DFT results

When Y₄P₂TeSe [C2/m] is calculated with PBEsol, the DOS within ~0.4 eV of E_F is 0.372 states/eV per atom and the formation energy referenced to the P63/mmc phases of Y₂PTe and Y₂PSe is 11.28 meV atom⁻¹. We ran r2SCAN on Ca₆O₅F [C2/m] and found that its DOS within ~0.4 eV of E_F is 0.192 states/eV per atom.